Computed values

| Crystal | System | Method | Remark | Result |
|---|---|---|---|---|
| an O vacancy holding two H in amorphous In-Ga-Zn oxide (In:Ga:Zn = 5:1:3) | mean over sites | DD-PBE0 + transition-state theory with r2SCAN prefactors | a learned potential made the glass; not checked against measurements; a larger cell would probably lower r2SCAN's barrier at most sites | lg of the lowest-barrier 2 metal–H → metal–H + hydroxyl rate in s⁻¹, 0 charge state, 100 °C -4.6; lg of the lowest-barrier 2 metal–H → metal–H + hydroxyl rate in s⁻¹, 0 charge state, 250 °C 0.4; lg of the lowest-barrier 2 metal–H → metal–H + hydroxyl rate in s⁻¹, 0 charge state, 400 °C 3.3 |
| amorphous InGaZnO_x (In/Ga/Zn molar ratio 1/4/1) | Ga atom (neighbours O at 1.89, 1.93, 1.98 and 2.18 Å; nearest metal Ga at 2.68 Å; 5.16 Å from the defect) with the most spin in its sphere at an O vacancy holding one H (charge 0; as H on metal; the missing O was bonded to 2 Ga; nearest metals Ga at 1.8 Å, Ga at 2.5 Å, Zn at 2.7 Å, Ga at 2.8 Å and Zn at 3.0 Å) | LAK on r2SCAN geometries | a learned potential made the glass; this form is never the stable one in HSE06 | s contribution to the local spin moment in the PAW sphere 0.143 electrons; spin-up minus spin-down p occupancy of the atom's PAW sphere 0.097 electrons; l = 2 spin population in the atom's PAW augmentation sphere 0.003 electrons |
| a-Si3N4 slab terminated by NH2 (4.3 nm⁻²) and NH (4.3 nm⁻²) | reaction Ru(tmm)(CO)3 → Ru(tmm)(CO)2* + CO (Ru(tmm)(CO)3 = tricarbonyl(trimethylenemethane)ruthenium) at a full inhibitor layer of methanesulfonic acid (bound by MeSO3H + NH2* → CH3SO3* + NH3; 3.4 per nm²), 1.16 nm² supercell | optB88-vdW//r2SCAN+rVV10 | not checked against measurements; from a constrained structure, not a true saddle; its edge-sharing tetrahedra may be unusually reactive; one patch of a glass that a learned potential made; the slab has a lower form | ΔETS (vs. separated reactants) 3.17 eV; activation barrier relative to the adsorbed state 3.98 eV; shift of the transition-state energy by the inhibitor, inhibited less uninhibited surface, each at its best site 2.46 eV |
| reaction NH3* → NH2* + H* on Ru(0001) precovered with 1.3 dmbd per nm² | 1.59 nm² cell, dmbd: 2,3-dimethylbutadiene | harmonic transition-state theory on optB88-vdW//rev-vdW-DF2 | the same calculation in rev-vdW-DF2 missed its lab check on clean surfaces' barriers | log10 of the forward rate coefficient in s⁻¹ at 200 °C 3.1; log10 of the forward rate coefficient in s⁻¹ at 300 °C 4.8; log10 of the forward rate coefficient in s⁻¹ at 400 °C 6.0; log10 of the reverse rate coefficient in s⁻¹ per surface site at 300 °C, for unit coverages of the reacting species 2.5 |
| NaCl-type Al0.67Sc0.33N with 2.08% Mg and 2.08% Ti substitution on the cation sublattice | relaxed lattice parameters and positions (zero stress), one Al30Sc16TiMgN48 SQS, no configurational averaging | DFT-LDA | the same calculation in HSE06 missed its lab check | computed VBM–CBM gap (counting any defect levels) 0.92 eV |
| Y-substituted GaN in the layered hexagonal phase, kept flat, with Y at 8.33% cation-site occupancy | pinned to the wurtzite polymorph's (0001) surface mesh, biaxial in-plane strain of +1%, cation disorder from a single Ga44Y4N48 SQS | r²SCAN | not checked against measurements | energy difference from the wurtzite film, E − E_film(wurtzite) 457.4 meV per formula unit |
| a-In-Zn-O (cation ratio In:Zn = 1:3) | O atom (bonded to 2 In and 2 Zn; 2.86 Å from the defect) at an O vacancy (charge 0; the missing O was bonded to 2 In and 1 Zn; nearest metals Zn at 1.6 Å, In at 1.9 Å, In at 2.3 Å, Zn at 2.7 Å and Zn at 3.1 Å) | HSE06 on r2SCAN geometries | such values missed their lab check; a learned potential made the glass; it may ionize in a larger cell | ¹⁷O quadrupole coupling C_Q (eQV_zz/h) 1.12 MHz |
| Si0.5Ge0.5(100)-(2×1) slab with one H adsorbed on each atom of the surface dimers | reaction Si-H* + Si2H6 → Si-SiH2(SiH3)* + H2, 1.22 nm² supercell, gas pressure 10 Pa | transition-state theory on HSE06-D3(BJ)//r2SCAN+rVV10 | r2SCAN+rVV10 missed its lab check on sticking probabilities; one random arrangement of the alloy; other bonds change too; with estimated vibrations | common logarithm of the net per-site reaction rate in s⁻¹ at 150 °C, competition from other reactions ignored -18.8; common logarithm of the net per-site reaction rate in s⁻¹ at 250 °C, competition from other reactions ignored -15.0; common logarithm of the net per-site reaction rate in s⁻¹ at 350 °C, competition from other reactions ignored -12.4; common logarithm of the net per-site reaction rate in s⁻¹ at 450 °C, competition from other reactions ignored -10.5 |